Calculated properties

Within PBEsol+D3, Cs2MgPbS4 [No. 121] (remark: doubtful) is found to have an electron effective mass of 1.17 m₀.
B2CSe [I-42d] was studied in MN12-L, where its electron effective mass equals 0.32 m₀.
Mg6ZnSe3Te4 [No. 160] was studied in r2SCAN-L, where its electron effective mass equals 0.19 m₀.
Ba2SrZn3O6 [No. 5] was studied in r2SCAN+D3(BJ), where its electron effective mass equals 0.39 m₀.
Within r2SCAN+D3(BJ), Pt3S4O2 [No. 146] is found to have an electron effective mass of 0.57 m₀.
CsAuH2 [No. 166] was studied in r2SCAN meta-GGA (remark: doubtful: it relaxed to a cell whose proportions differ from the given one's by over 8%), where its electron effective mass equals 0.57 m₀.
Within vdW-DF-cx, hexagonal Li3P [P63/mmc] is found to have an electron effective mass of 0.30 m₀.
Ba2LuAsO6 [Fm-3m] was studied in r2SCAN meta-GGA, where its electron effective mass equals 0.39 m₀.
Within TASK, ordered Mg0.5Cd0.5As2 [No. 22] (1 + 1 superlattice) is found to have an electron effective mass of 0.32 m₀.
HfZr2SSe5 [Cm] was studied in rev-vdW-DF2 (remark: doubtful), where its electron effective mass equals 0.47 m₀.
Within r2SCAN+D3(BJ), In4S4TeSe [No. 44] is found to have an electron effective mass of 0.26 m₀.
Within r2SCAN meta-GGA, ScIn2AlO6 [C2/m] is found to have an electron effective mass of 0.33 m₀.
Within r2SCAN meta-GGA, KSeO4 [P-1] is found to have an electron effective mass of 1.48 m₀.
BeCd3TeS3 [R3m] was studied in r2SCAN+D4, where its electron effective mass equals 0.20 m₀.
Within r2SCAN meta-GGA, YAlCO [No. 186] is found to have an electron effective mass of 0.49 m₀.
Within r2SCAN meta-GGA, ScSb2O4Cl [No. 123] is found to have an electron effective mass of 0.28 m₀.
Within N12, LaAuS2 [Pmma] (remark: doubtful: the gap is so narrow that the bands may be inverted) is found to have an electron effective mass of 0.60 m₀.
Within MS2, InBN2 [No. 115] is found to have an electron effective mass of 0.16 m₀.
Within DFT-LDA, Rb2TiBr4Cl2 [No. 139] is found to have an electron effective mass of 1.72 m₀.
Li2MoOF5 [No. 8] was studied in HSE06 hybrid DFT (remark: doubtful), where its electron effective mass equals 5.83 m₀.
Tl3InF4 [I4mm] was studied in r2SCAN+rVV10, where its electron effective mass equals 0.35 m₀.
Within vdW-DF3-opt1, AsSI [P21/m] is found to have an electron effective mass of 0.24 m₀.
Rb2K2CdP2 [No. 166] was studied in TASK, where its electron effective mass equals 0.41 m₀.
Within SCAN+rVV10, Li2AuI [Fm-3m] is found to have an electron effective mass of 0.18 m₀.